Simulation summary

Q: What does PBEsol on r2SCAN+rVV10 geometries give for free-standing TiO₂ in the rutile structure (P42/mnm, (110) slab, thickness = 4 cation layers) (2×1 cell, with 1 × (O replaced by 2 F) on each face per 38 Å² cell) (remark: not checked against measurements; these methods wrongly put other TiO2 phases below rutile)?
A: The energy relative to the bulk rutile (P42/mnm) phase and free HF and H2O at 0 K is -10.5 meV per cation.